At the r2SCAN+rVV10 level, monoclinic Na9K10Cl19 [C2/m, #12] shows a static permittivity of 8.
At the PBEsol level, KOCN [Amm2] shows a static permittivity of 4.
According to HSE06, orthorhombic ScHgO2F [Pmmm, #47] has a static permittivity of 8.
According to r2SCAN+rVV10, tetragonal ZnGeTe5 [I-4, #82] has a static permittivity of 23.
According to r2SCAN+rVV10, CaCN2 [R-3m] has a static permittivity of 7.
At the r2SCAN+rVV10 level, hexagonal HfSrN2 [P63/mmc, #194] shows a static permittivity of 61.
At the r2SCAN+rVV10 level, tetragonal ThOSe [P4/nmm, #129] shows a static permittivity of 24.
At the r2SCAN+rVV10 level, orthorhombic Sc2Pd3Te3 [Imm2, #44] shows a static permittivity of 17.
According to r²SCAN, rhombohedral TiHgO3 [R3c, #161] has a static permittivity of 72.
According to r²SCAN, triclinic NbGa3Ra3Si2O14 [P1, #1] has a static permittivity of 13.
At the r2SCAN+rVV10 level, PbBiScSe4 [P2/m] shows a static permittivity of 154.
According to r²SCAN, trigonal Sr2H3Br [P-3m1, #164] has a static permittivity of 11.
According to r²SCAN, cubic perovskite CdRbF3 has a static permittivity of 12.
At the r2SCAN+rVV10 level, triclinic MgCl2O4 [P-1, #2] shows a static permittivity of 5.
According to r2SCAN+rVV10, tetragonal Tl4Br3Cl [P4/mmm, #123] has a static permittivity of 39.
At the r2SCAN+rVV10 level, orthorhombic CuRbO [Cmcm, #63] shows a static permittivity of 8.
According to r²SCAN, orthorhombic ThSe2 [Pnma, #62] has a static permittivity of 28.
At the r²SCAN level, hexagonal BaF2 [P-62m, #189] shows a static permittivity of 11. Measurements on BaF2 (cubic, Fm-3m) find a static permittivity of 7.33 (at 2 MHz).
At the r²SCAN level, tetragonal Li5NaAs2 [P4/mmm, #123] shows a static permittivity of 28.
At the r²SCAN level, orthorhombic Al2Mg3Si6O18 [Cccm, #66] shows a static permittivity of 5.
At the r2SCAN+rVV10 level, orthorhombic PdP4S5 [Pbca, #61] shows a static permittivity of 8.
According to r²SCAN, orthorhombic ZrCs2SeCl4 [Immm, #71] has a static permittivity of 6.
According to r²SCAN, hexagonal LiZnSb [P63mc] has a static permittivity of 26.
According to r²SCAN, Rb2HgO2 [I4/mmm] has a static permittivity of 6.